- Ga8 Se7 Te1 (P1), Se-site I (I(Se)) (site 3 of 7), 1 in 14: r2SCAN+D3(BJ) computed largest Eg near the Fermi energy 0.912 eV, computed E_gap (HOMO-LUMO) 0.000 eV
- Ba2Au3Si (Pmm2), neutral Ba vacancy (next to 8 Au and 4 Si), 24-atom cell: MS-PBEl density of states within about 0.4 eV of the Fermi energy 0.518 states/eV per atom
- Al3 Co1 Cu1 (R3m), (11-20) facet, 4.1 Å film: PBEsol average nearest-neighbour interatomic distance 2.469 Å, film thickness measured between the outermost atomic centers 2.954 Å, minimum interatomic distance 2.164 Å
- Al8 Co4 Ir1 Rh3 (P4/mmm): MACE-MPA-0 (machine-learned potential) K0 202 GPa
- Sc6ZrSe8 (I4/mmm), neutral Se vacancy (6-fold site), 30-atom cell: HSE06 density of states within about 0.4 eV of the Fermi energy 0.461 states/eV per atom
- Cr4 V3 (R3m), (11-20) facet, 4.0 Å film: r2SCAN+rVV10 density of states within about 0.2 eV of the Fermi energy 1.422 states/eV per atom
- Ag1 Al3 Ge2 La3 (P-62m), (10-10) facet, 18.9 Å film: LDA (remark: doubtful: it includes the strain energy of another functional's geometry) surface energy 1.09 J/m²
- double perovskite Ca2FeReO6, (0 1 0) facet, 11.1 Å film: r2SCAN (remark: doubtful) density of states within about 0.2 eV of the Fermi energy 0.219 states/eV per atom, spin polarization near the Fermi level 25.19 %, maximum local spin moment 3.773 μ_B
- V2GaC MAX phase, vanadium-site Ta (Ta(V)), 6.25% Ta: r2SCAN density of states within about 0.4 eV of the Fermi energy 0.553 states/eV per atom
- Co1 Ir1 La1 (Imma): r2SCAN computed bandgap energy 0.00 eV
- Ba2SrBr6 (P31m), neutral Sr interstitial, 27-atom cell, from the pure elements: SevenNet-0 (machine-learned potential) E_f -0.11 eV
- Ta5Cr (Cmmm), (010) surface, 13.6 Å film: r2SCAN+rVV10 computed bandgap energy 0.00 eV
- In1 Sr1 Zn2 (R3m): PET-OMat-S (machine-learned potential) mean atomic volume 25.9 Å³/atom
- Nb5 Ta4 Ti1 (P4/mmm), (1 1 0) facet, 9.3 Å film: r2SCAN surface energy 2.27 J/m²
- Hg4 Mg1 Te5 (R3m), neutral Te vacancy (V(Te)) (site 4 of 5), 40-atom cell: r2SCAN maximum change in position of a host atom 3.516 Å
- Pt2 Si2 Ti1 Zr1 (P-4m2): r2SCAN a 4.235 Å, cell length c 5.995 Å
- Al1 I4 Na1 (I-4), (1 0 0) facet, 17.8 Å film: r2SCAN+rVV10 (remark: doubtful: it includes the strain energy of another functional's geometry) surface energy 0.08 J/m²
- Ge1 Mg1 N2 (I-42d), (1 1 0) facet, 5.0 Å film: PBEsol electron affinity 3.70 eV
- MnCo3PtNi3 (Pmm2), Pd substituting for Pt, 1 in 4: PBEsol a 3.518 Å, b 3.573 Å, cell length c 7.143 Å, avg. dopant–NN distance (12 neighbors) 2.533 Å, lattice volume change on a per-atom basis -0.169 %
- As3 S1 Sn4 (Cmmm): r2SCAN density of states within about 0.4 eV of the Fermi energy 0.394 states/eV per atom
- Ga1 Rh7 (Fm-3m), Ga-site Al (Al(Ga)), 1 in 4: r2SCAN substitution energy -0.84 eV
- Au6 Bi1 Sn2 (C2/c): vdW-DF2 density of states within about 0.4 eV of the Fermi energy 0.366 states/eV per atom
- delafossite CuAlO2 (R-3m), (11-20) facet, 7.1 Å film: HSE06 electron affinity 2.36 eV
- HfSi4Ge2C7 (Cm): GFN1-xTB (tight binding) effective mass of electrons 0.72 mₑ
- La2W2O9 (P-1): r2SCAN E_form -3.03 eV per atom; vs measured: formation enthalpy = -3707 kJ/mol
- In2 Mg1 Se4 (I-42m), (1 0 1) facet, 5.2 Å film: HSE06 ionisation energy 6.82 eV
- Ca1 Ni3 Si9 Sr5 (Amm2): r2SCAN density of states within about 0.4 eV of the Fermi energy 0.313 states/eV per atom, alloy formation enthalpy from the P-62m parent compounds Ca2NiSi3 and Sr2NiSi3 -6.433 meV/atom
- Hf4 S8 Te2 Zr1 (P3m1), neutral Zr antisite on the Hf site (Zr(Hf)) (site 4 of 4), 45-atom cell: r2SCAN+D3(BJ) (remark: doubtful) density of states within about 0.4 eV of the Fermi energy 0.214 states/eV per atom
- As1 P2 Ta3 (P-6m2), (11-20) facet, 5.0 Å film: r2SCAN+SOC (remark: doubtful: it includes the strain energy of another functional's geometry) surface energy 2.25 J/m²
- Cu2 Mg1 Mn1 S4 (I-42m): PBEsol mean atomic volume 18.4 Å³/atom
- BaPt2Zn4 (P42/mnm), (100) surface, 3.9 Å film: MACE-MPA-0 (machine-learned potential) surface energy 0.92 J/m²
- Ni2CuSn (P4/mmm), neutral Ni vacancy, 32-atom cell: HSE06 density of states within about 0.4 eV of the Fermi energy 0.349 states/eV per atom